Simulation summary

According to vdW-DF-cx, Y3Au2In (P4/mmm) (+2% biaxial strain in the (100) plane) has a N(E) within ~0.2 eV of EF of 0.689 states/eV per atom, an E_strain of 5.593 meV per atom and a mean in-plane normal stress in the tension-positive convention of 2.110 GPa. At the MS1 level, Sn2GeSi (I212121) (remark: doubtful: it includes the strain energy of another functional's geometry) shows a formation enthalpy of 0.12 eV per atom. According to PBEsol, trigonal KIrTe2 (P-3m1) has a volume per atom of 27.7 Å3/atom. According to BEEF-vdW, tetragonal LuInV2O8 (I-4) has a volume per atom of 11.7 Å3/atom. At the HSE06 level, monoclinic PdAu4Sn (C2/m) (ε_biax = +1.5% in the (010) plane) shows a N(E) within ~0.2 eV of EF of 0.264 states/eV per atom. According to MS-B86bl, Ti2InN (R3m) has a N(E) within ~0.2 eV of EF of 0.529 states/eV per atom and an average band velocity magnitude at EF of 2.979 10⁵ m/s. According to r2SCAN, Mg3BN3 (P63/m) has a me* of 0.33 m0. According to B3PW91, trigonal Sc2GeSb2Te7 (P-3m1) has a calculated minimum direct band gap of 1.347 eV. According to HSE12s+SOC, monoclinic ordered Hf0.5Ti0.5Te3 (Pm) has a calculated energy gap of 0.00 eV. According to PBEsol, hexagonal KYS2 (P63/mmc) has a wavenumber of the lowest-lying optical phonon at the Brillouin zone centre (negative if imaginary) of 47.56 cm-1, an average lattice thermal conductivity at 300 K of 4.967 W m⁻¹ K⁻¹, an in-plane (⊥ c) lattice thermal conductivity at 300 K of 6.223 W m⁻¹ K⁻¹, a c-axis component of the lattice thermal conductivity tensor at 300 K of 2.455 W m⁻¹ K⁻¹ and a mean κ_lat of the monoisotopic crystal at T = 300 K of 5.003 W m⁻¹ K⁻¹. At the LDA level, AgNCO (Cmcm) (-2% biaxial strain in the (100) plane) (remark: doubtful: it relaxed to a cell whose proportions differ from the given one's by over 8%) shows a volume per atom of 13.5 Å3/atom. At the PBEsol level, orthorhombic MgHg2SSe2 (Cmc21) shows a wavenumber of the lowest-lying optical phonon at the Brillouin zone centre (negative if imaginary) of 23.63 cm-1.